## Y2Zn4GaAl3 (No. 115), cadmium substitutional on gallium, substituted fraction x = 1/4
DFT-r2SCAN results
energy of substitution: 0.46 eV

## V7Mo (R-3m), Ta substituting for Mo, 1 in 4
PET-OMat-S (machine-learned potential) results
energy of substitution: 0.45 eV